{"compound": "4H-SiC", "space_group": "P63mc", "system": "vanadium (V, which isn't a vacancy) on Si's site next to interstitial C, 4H polytype, charge 0, spin 1/2, on the quasi-cubic site of Si, about Cs symmetry, nucleus: C with 1 C at 1.34 Å, 2 Si at 1.85 Å and 1 V at 2.04 Å, 2.04 Å from the atom with the most spin", "method": "r2SCAN on HSE06 geometries", "remark": "in a test radical the isotropic part was over 25% off the all-electron value", "¹³C isotropic hyperfine parameter a_iso [MHz]": -15.4, "dipolar ¹³C hyperfine coupling constant T (A∥ = a_iso + 2T) [MHz]": 7.96}
{"compound": "cubic diamond (C)", "system": "substitutional cobalt atom, charge 0, spin 1/2, about C2v symmetry, nucleus: C with 4 C at 1.53 to 1.55 Å, 3.84 Å from the atom with the most spin, mean of 4 alike", "method": "DD-PBE0 on HSE06 geometries", "¹³C isotropic hyperfine parameter a_iso [MHz]": 7.76, "dipolar ¹³C hyperfine coupling constant T (A∥ = a_iso + 2T) [MHz]": 1.11, "∫(ρ↑ − ρ↓) dV over the atom's Voronoi cell [electrons]": 0.008}